Ba$_3$PdAl$_{10}$O$_{20}$ (space group C2/m)
functional: r²SCAN
shortest Al–O bond length: 1.73 Å
shortest Pd–O bond length: 1.97 Å
shortest Ba–O bond length: 2.54 Å

CaInMoF6 (space group P-31c)
functional: r²SCAN+U
shortest Mo–F bond length: 2.07 Å
shortest Ca–F bond length: 2.27 Å
shortest In–F bond length: 2.74 Å

pyrite-type MnS$_2$
functional: r²SCAN
S–S nearest-neighbor distance: 2.09 Å
shortest Mn–S bond length: 2.57 Å

Ba$_3$Ru$_2$O$_9$ (space group R$\bar{3}$c)
functional: r²SCAN
shortest Ru–O bond length: 1.82 Å
shortest Ba–O bond length: 2.84 Å

Ba2SiO4 (space group Pnma)
functional: r²SCAN
shortest Si–O bond length: 1.63 Å
shortest Ba–O bond length: 2.61 Å

barium platinate (BaPtO3) (space group P63mc)
functional: r²SCAN
shortest Pt–O bond length: 2.03 Å
shortest Ba–O bond length: 2.76 Å

CuCr4O12 (space group C2)
functional: r²SCAN+U
shortest Cr–O bond length: 1.57 Å
shortest Cu–O bond length: 2.02 Å

Ba$_2$SrV$_2$O$_8$ (space group R3m)
functional: r²SCAN
shortest V–O bond length: 1.69 Å
shortest Sr–O bond length: 2.53 Å
shortest Ba–O bond length: 2.58 Å

LiFeP (space group P4/nmm)
functional: r²SCAN
shortest Fe–P bond length: 2.30 Å
shortest Li–P bond length: 2.59 Å

spinel MgGa$_2$O$_4$ (space group Fd$\bar{3}$m)
functional: r²SCAN
shortest Mg–O bond length: 1.97 Å
shortest Ga–O bond length: 2.00 Å

BiMoO$_4$F (space group C2/m)
functional: r²SCAN
shortest Mo–O bond length: 1.73 Å
shortest Bi–F bond length: 2.19 Å

Ga$_2$GeO$_5$ (space group Cmcm)
functional: r²SCAN
shortest Ge–O bond length: 1.81 Å
shortest Ga–O bond length: 1.89 Å

PbFCl-type NdSF
functional: r²SCAN
shortest Nd–F bond length: 2.53 Å
shortest Nd–S bond length: 2.92 Å

GeNb(PO4)3 (space group R3c)
functional: r²SCAN
shortest P–O bond length: 1.51 Å
shortest Ge–O bond length: 1.85 Å
shortest Nb–O bond length: 1.94 Å

Ta3Sn (space group Pm-3n)
functional: r²SCAN
Ta–Ta nearest-neighbor distance: 2.65 Å
shortest Ta–Sn bond length: 2.96 Å

ZnMnGeO$_4$ (space group Pnma)
functional: r²SCAN+U
shortest Ge–O bond length: 1.74 Å
shortest Zn–O bond length: 2.12 Å
shortest Mn–O bond length: 2.14 Å